First-principles data

| crystal | system | theory | remark | result |
|---|---|---|---|---|
| clean (111) surface of iridium | C atom (bonded to 3 H and N; one of 8 alike) of intact adsorbed Sn(NMe2)4, 0.98 nm⁻² coverage | r2SCAN on r2SCAN+rVV10 geometries | partly dissociated, with a bond stretched by over 18%; at best metastable, as a reacted form is lower; a charge-transfer final state, so the main line may lie higher | C Bader charge (core-hole state, incl. hole charge) -0.74 e; change in adsorbate Bader electron population from the ground state to the core-hole state (overestimates electron transfer) 0.66 |
| OH-terminated m-HfO2(-111) (terminal OH: 2.3 nm⁻², bridging OH: 2.3 nm⁻²) | C atom (bonded to 3 H and C; 1.6 Å above the adsorbate-free surface's top heavy atom) of intact adsorbed ZnEt2, 0.76 nm⁻² coverage | r2SCAN on r2SCAN+rVV10 geometries | - | Q_Bader of C (ground state) 0.06 e; C Bader charge (core-hole state, incl. hole charge) -1.08 e; change in adsorbate Bader electron population from the ground state to the core-hole state (overestimates electron transfer) 0.15 |
| gaseous pivalic acid (tBuCOOH) | C atom (bonded to 3 H and C; one of 3 alike), isolated gas-phase molecule | r2SCAN on r2SCAN+rVV10 geometries | - | Q_Bader of C (ground state) -0.01 e; C Bader charge (core-hole state, incl. hole charge) -1.09 e; spread of initial-state C 1s binding-energy shifts over like sites (maximum minus minimum) 0.24 eV |
| 4H-CSi | Si_C–V_C pair, 4H stacking, Q = 0 e, at C positions with 4-fold (1.89 Å) and 4-fold (1.88–1.90 Å) Si coordination | r2SCAN | leaves out electrons in basins with no nucleus | average Bader charge of 2 C atoms 3.3 Å from the defect center -2.65 e; Bader charge of one Si atom 3.5 Å from the defect center 1.88 e; Bader charge of one C atom 4.0 Å from the defect center -2.74 e; Bader charge of one C atom 4.4 Å from the defect center -2.65 e |